Compound & System & Method & Remark & n$_s$(defect) − n$_s$(no defect) within the same atom's sphere \\
\hline
amorphous In-Zn oxide (In:Zn = 1:1) & In atom (with a share of the trapped electrons; neighbours O at 2.13, 2.18, 2.18 and 2.31 Å; nearest metal In at 2.78 Å; 2.52 Å from the defect) at interstitial H (charge -1; as a hydroxyl; nearest metals In at 2.5 Å, In at 2.5 Å, In at 2.7 Å, Zn at 2.8 Å and In at 2.9 Å) & r2SCAN & a learned potential made the glass; it may ionize in a larger cell; metals trap two of the electrons, and in HSE06 such forms are almost never as stable as charge +1 & 0.16 \\
amorphous Ga-Zn oxide (Ga:Zn = 1:5) & Zn atom (with a share of the trapped electrons; neighbours O at 1.91, 1.97 and 2.25 Å; nearest metal Zn at 2.49 Å; 4.9 Å from the defect) at interstitial H (charge -1; as a hydroxyl; nearest metals Zn at 2.5 Å, Zn at 2.5 Å, Zn at 2.8 Å, Zn at 2.9 Å and Ga at 3.0 Å) & r2SCAN & a learned potential made the glass; metals trap two of the electrons, and in HSE06 such forms are almost never as stable as charge +1; includes a lasting rearrangement of the glass & 0.06 \\
a-InGaZnO (In:Ga:Zn = 5:1:3) & In atom (with a share of the trapped electrons; neighbours O at 2.07, 2.10, 2.26 and 2.29 Å; nearest metal In at 2.83 Å; 1.98 Å from the defect) at an O vacancy holding one H (charge -1; as H on metal; the missing O was bonded to 2 In and 2 Zn; nearest metals In at 1.7 Å, In at 2.0 Å, Zn at 2.3 Å, Zn at 2.9 Å and Ga at 3.6 Å) & r2SCAN & a learned potential made the glass; it may ionize in a larger cell; metals trap two of the electrons, and in HSE06 such forms are almost never as stable as charge +1 & 0.11 \\
amorphous In-Ga oxide (In:Ga = 1:2) & In atom (with a share of the trapped electrons; neighbours O at 2.13, 2.24, 2.25 and 2.31 Å; nearest metal Ga at 2.78 Å; 2.2 Å from the defect) at an O vacancy (charge 0; the missing O was bonded to 3 Ga; nearest metals Ga at 1.5 Å, In at 2.2 Å, Ga at 2.8 Å, Ga at 2.9 Å and Ga at 3.4 Å) & r2SCAN & a learned potential made the glass & 0.09 \\
non-crystalline Ga-Zn oxide of metal composition Ga:Zn = 2:1 & Ga atom (with a share of the trapped electrons; neighbours O at 1.85, 1.88 and 1.97 Å; nearest metal Ga at 2.65 Å; 1.42 Å from the defect) at an O vacancy (charge 0; the missing O was bonded to 2 Ga and 1 Zn; nearest metals Ga at 1.4 Å, Ga at 1.5 Å, Zn at 2.1 Å, Zn at 3.1 Å and Ga at 3.1 Å) & r2SCAN & a learned potential made the glass & 0.07 \\
amorphous In-Ga-Zn oxide (In:Ga:Zn = 4:1:1) & In atom (with a share of the trapped electrons; neighbours O at 2.11, 2.16, 2.36, 2.38 and 2.50 Å; nearest metal In at 2.90 Å; 2.1 Å from the defect) at an O vacancy (charge 0; the missing O was bonded to 3 In; nearest metals In at 1.7 Å, In at 2.1 Å, In at 2.5 Å, In at 3.1 Å and In at 3.1 Å) & r2SCAN & a learned potential made the glass; it may ionize in a larger cell & 0.10 \\
non-crystalline In-Ga oxide of metal composition In:Ga = 1:1 & In atom (with a share of the trapped electrons; neighbours O at 2.07, 2.18, 2.28 and 2.38 Å; nearest metal Ga at 2.72 Å; 1.48 Å from the defect) at an O vacancy holding one H (charge -1; as H on metal; the missing O was bonded to 1 In and 3 Ga; nearest metals In at 1.5 Å, Ga at 1.7 Å, Ga at 2.1 Å, Ga at 2.7 Å and Ga at 3.0 Å) & r2SCAN & a learned potential made the glass; metals trap two of the electrons, and in HSE06 such forms are almost never as stable as charge +1; includes a lasting rearrangement of the glass & 0.19 \\
a-InGaZnO (In:Ga:Zn = 3:2:1) & Ga atom (with a share of the trapped electrons; neighbours O at 1.85, 1.90 and 1.95 Å; nearest metal Ga at 2.44 Å; 1.77 Å from the defect) at an O vacancy (charge 0; the missing O was bonded to 2 In and 2 Ga; nearest metals Ga at 1.7 Å, Ga at 1.8 Å, In at 2.0 Å, In at 2.4 Å and In at 3.5 Å) & r2SCAN & a learned potential made the glass; includes a lasting rearrangement of the glass & 0.08 \\
a-InGaZnO (In:Ga:Zn = 2:1:3) & Ga atom (with a share of the trapped electrons; neighbours O at 1.88, 1.93 and 1.96 Å; nearest metal Zn at 2.65 Å; 1.74 Å from the defect) at an O vacancy holding one H (charge -1; as H on metal; the missing O was bonded to 1 In, 1 Ga and 1 Zn; nearest metals Zn at 1.7 Å, Ga at 1.7 Å, In at 2.3 Å, In at 2.8 Å and Zn at 3.2 Å) & r2SCAN & a learned potential made the glass; it may ionize in a larger cell; metals trap two of the electrons, and in HSE06 such forms are almost never as stable as charge +1 & 0.10 \\
non-crystalline In-Zn oxide of metal composition In:Zn = 2:1 & In atom (with a share of the trapped electrons; neighbours O at 2.15, 2.15, 2.19 and 2.59 Å; nearest metal In at 2.78 Å; 3.63 Å from the defect) at interstitial H (charge -1; as a hydroxyl; nearest metals Zn at 2.4 Å, In at 2.5 Å, Zn at 2.8 Å, Zn at 2.8 Å and Zn at 2.9 Å) & r2SCAN & a learned potential made the glass; it may ionize in a larger cell; metals trap two of the electrons, and in HSE06 such forms are almost never as stable as charge +1; includes a lasting rearrangement of the glass & 0.18 \\